Simulation summary

We ran DFT (r2SCAN) on Pb2MgSSe2 [I4mm] and found that its me* is 0.26 m₀. When Sr₂TeSeV₄O₁₆ [#12] (under uniaxial strain of +1.5% in the [100] direction, other dimensions fixed) is calculated with DFT-PBEsol, the me* is 1.15 m₀. When KMg₄PAs₂ [#123] (at 1 GPa) is calculated with GLLB-SC (remark: doubtful), the me* is 0.38 m₀. We ran HISS on AuAlSnSe₄ [#82] and found that its me* is 0.18 m₀. When Ba₂CaB₂Se₆ [#12] is calculated with DFT-PBEsol (remark: doubtful), the me* is 0.84 m₀. When RbNaMnH₆ [#216] (fixed KNaMnH₆ cell) is calculated with TASK, the me* is 0.79 m₀. When chalcopyrite AgAlTe₂ ((100) plane strained biaxially by -1.5%) is calculated with r²SCAN-L, the me* is 0.15 m₀. When ZnAl₄As₄S [#160] ((0001) plane strained biaxially by -3.6%) is calculated with DFT (LDA), the me* is 0.33 m₀. We ran rMS-RPBEl on ZnGa₂S₂TeSe [#1] and found that its me* is 0.19 m₀. When ScOF [#59] is calculated with TASK (remark: doubtful), the me* is 1.95 m₀. When Ge₆H₁₈F₂N₂Pd [#12] is calculated with r²SCAN+rVV10, the me* is 1.02 m₀. When CdHgS₂ [#33] is calculated with mTASK, the me* is 0.16 m₀. We ran DFT (r2SCAN) on Al₂B₄N₃As₃ [#38] (fixed Ga₂B₄N₃As₃ cell) and found that its me* is 0.47 m₀. When bromoform (CHBr₃) [#173] (at 2 GPa) is calculated with HSE06+D3, the me* is 1.05 m₀. We ran DFT-PBEsol on ScGe3O6H3 [R3m] (at 6 GPa) and found that its me* is 0.65 m₀. When C₄H₄TlI₃N₂ [#2] is calculated with r²SCAN+D3(BJ) (remark: doubtful), the me* is 1.92 m₀. We ran DFT (r2SCAN) on Sr4Zr4O11 [Amm2] and found that its me* is 0.65 m₀. When AgH₄C₂N₃Se₂ [#14] is calculated with rVV10, the me* is 0.95 m₀. In experiments on GaSe (phase not stated), the electron mass is 0.3 m_e (along c, direct-gap conduction band minimum). When 3R-GaSe is calculated with HSE06+D3, the me* is 0.15 m₀. We ran TASK on WMoSeTe₃ [#187] (remark: doubtful: the gap is so narrow that the bands may be inverted) and found that its me* is 0.41 m₀. We ran DFT-PBEsol on a free-standing 2D crystal of Sn₂SeTe (strained +1.2% along both in-plane axes) (remark: doubtful: the gap is so narrow that the bands may be inverted) and found that its me* is 0.10 m₀. When YSc₄BN₆ [#10] is calculated with DFT (r2SCAN), the me* is 0.26 m₀. We ran DFT (r2SCAN) on KNaZn₃O₄ [#8] ((001) plane strained biaxially by +0.75%) and found that its me* is 0.29 m₀. When Al₄SnSb₂Se [#121] (fixed Ga₄SnSb₂Se cell) is calculated with DFT-PBEsol (remark: doubtful), the me* is 0.13 m₀.